Calculations on SrAgVO4 (P21/m, monoclinic) with r2SCAN with spin–orbit coupling yield a spin-splitting energy ΔE (VB) of 0.00 meV, an α (VB spin splitting) of 0.00 eV Å, an energy separation of the spin-split conduction bands of 0.00 meV and a spin-splitting strength α in the conduction band of 0.00 eV Å.
Calculations on Y4Pt2Ga5 (P2/m, monoclinic) with r2SCAN yield a calculated band gap of 0.00 eV.
With r2SCAN, we obtain for La3RhSn3Ge2 (P-62m, hexagonal) a Bader volume averaged over La sites of 23.5 Å^3, a Bader volume averaged over Rh sites of 21.8 Å^3, a Bader volume averaged over Sn sites of 26.4 Å^3 and a Bader volume averaged over Ge sites of 27.5 Å^3.
Calculations on LaHfPd4Al2 (P-6m2, hexagonal) with r2SCAN yield a worst-axis resistivity scaling figure of merit ρ_0 × λ of 30.7 ×10⁻¹⁶ Ω m².